- PmPuRb2Te4 (P2/m): r2SCAN+rVV10 electron density of states mass 9.9 m_e, effective density of conduction states at 300 K 7.8e+20 per cm³, distance to the next conduction band of its spin 0.02 eV, hole mass 0.64 m_e, hole density of states mass 0.80 m_e, effective density of valence states at 300 K 1.8e+19 per cm³
- BaCoCm2O5 (Immm): r2SCAN+U volume 14.7 Å³ per atom
- CuO8P2Ti (P21/m): r2SCAN shifted to the HSE06 gap onset of direct absorption at 1 per μm 4.10 eV, calculated onset above band gap 0.03 eV, onset of direct absorption at 10 per μm 4.13 eV, direct absorption at 589 nm 0.00 per μm, efficiency of an ideal solar cell 0.5 μm thick by direct absorption 0.0 %
- Ag2PtY5 (Pbam): r2SCAN width of hyperbolic range 0.00 eV, mean interband ε2 from 800 to 2500 nm 37
- Hf2MoAl (P4/mmm): r2SCAN (remark: metallic, and in good metals electrons carry most of the heat) bulk over shear modulus 2.07, longitudinal sound speed 4.58 km/s, transverse sound speed 2.48 km/s, mean sound speed 2.77 km/s, Debye temperature 311 K, minimum lattice thermal conductivity 0.76 W/(m K)
- CuRu5Si4 (P4/mmm): r2SCAN mean interband ε2 from 800 to 2500 nm 18
- NiY2 (Pnma): r2SCAN mean interband ε2 from 800 to 2500 nm 26
- Cl12Rb4RhSb (P4/mmm): r2SCAN+rVV10 volume 26.9 Å³ per atom
- Rb6Au2OF (R-3m): r2SCAN+rVV10 states at Fermi level with spin-orbit coupling 0.41 per eV per atom
- NbSbO5 (C2/c): r2SCAN electrons per atom (filled shells, O 2p) 4.9, band centre from the valence band top (filled shells, O 2p) -2.82 eV
- C11H15NO2 (P21): r2SCAN+rVV10 elastic constant (C44) 9.9 GPa, elastic constant (C55) 5.7 GPa, elastic constant (C66) 3.0 GPa, elastic constant (C15) 2.6 GPa, elastic constant (C25) 1.5 GPa, elastic constant (C35) -3.0 GPa
- KBa2Ga2F11 (I4/mmm): r2SCAN nearest neighbours (Ga–F) 1.86 Å, nearest neighbours (Ba–F) 2.78 Å, nearest neighbours (K–F) 2.99 Å
- AlTi4Se4S4 (F-43m): r2SCAN calculated band gap 0.11 eV
- Fe3Co (I4/mmm): r2SCAN mean Bader basin volume (Fe) 11.3 Å³, mean Bader basin volume (Co) 12.0 Å³
- Au6GaMn (C2/m): r2SCAN sizes of spin moments (with spin-orbit coupling, Mn) 4.32 μB, net spin moment (with spin-orbit coupling) 4.49 μB per formula unit
- ClCuHgS (Pmma): r2SCAN+rVV10 field gradient Vzz (Cu) 4.82 ×10²¹ V/m², field gradient's asymmetry (Cu) 0.19, quadrupole coupling size (Cu) 25.6 MHz, highest NQR line (Cu) 12.9 MHz, field gradient Vzz (S) -9.37 ×10²¹ V/m², field gradient's asymmetry (S) 0.27
- CaCu7Ni5 (Imm2): r2SCAN elastic constant (C11) 254 GPa, elastic constant (C12) 99.9 GPa, elastic constant (C13) 95.0 GPa, elastic constant (C22) 266 GPa, elastic constant (C23) 65.7 GPa, elastic constant (C33) 265 GPa
- La2OSe2 (Cmc21): r2SCAN+rVV10 calculated band gap 2.26 eV
- Hf2Rh3Zr3 (Immm): r2SCAN interband ε2 (3 eV) 13, interband ε2 (5 eV) 11
- K2CaPuO6 (Fm-3m): r2SCAN mean Bader basin volume (K) 18.7 Å³, mean Bader basin volume (Ca) 11.6 Å³, mean Bader basin volume (Pu) 12.2 Å³, mean Bader basin volume (O) 15.7 Å³
- HfVFe (Imma): r2SCAN log moment slope with log volume 2.93, hydrostatic bulk modulus 135 GPa
- Au2PaRb2Te4 (C2/m): HSE06 calculated band gap 1.34 eV
- Cs2Pb2Si2O7 (P-3m1): r2SCAN field gradient Vzz (Si) 2.98 ×10²¹ V/m², field gradient's asymmetry (Si) 0.00
- NbOsTe4 (Pmn21): r2SCAN+rVV10 electrons per atom (filled shells, Te 5p) 4.1, band centre from the Fermi level (filled shells, Te 5p) -3.14 eV